First-principles data

HISS gives Si on C's site near the interface of SiO2 on the polar faces of 4H-SiC (0.4 Å into the 4H-SiC from interface 2, the C face, (000-1), of 4H-SiC against SiO2, at a site bonded to 4 Si) (remark: one site in one model; one charge is only metastable; includes a wider rearrangement of the stack; the same calculation in HSE06 missed its lab check) an E(+2/+1) − E_V in terms of the 4H-SiC valence band edge of -1.02 eV.